First-principles data

formula	symmetry	method	remark	energy relative to the composition-weighted average of GaAlP2 and InAlP2 in their R3m forms [meV/atom]
InGa2Al3P6	Cm	MS2	doubtful: it includes the strain energy of another functional's geometry	-2.112